| crystal | case | method | remark | intensity-weighted mean harmonic frequency [cm⁻¹] | harmonic frequency with H replaced by D [cm⁻¹] |
|---|---|---|---|---|---|
| α-cristobalite SiO2(101) with 4.9 single silanols per nm² | band of the Si-O stretch of OH bonded to Si (the lower in wavenumber of 2 such; 2 modes per cell) at the reacting site after the step O-H* + Mo(NMe2)4 → O-Mo(NMe2)3* + HNMe2, 1.6 nm² cell | r²SCAN+rVV10 | such values missed their lab check in r2SCAN+rVV10; the product may have lower forms | 908 | 913 |